First-principles data

crystal	symmetry	system	theory	density of states within about 0.4 eV of the Fermi level [states/eV per atom]
orthorhombic ScTeS	Cmcm	neutral O interstitial, calculated in a cell of 36 atoms	DFT-r2SCAN	0.192